Computed values

Crystal  Space group  Theory  Atomic volume [Å3/atom]
ordered Hf0.5Ti1.5P  I4mm  MS-PBEl  15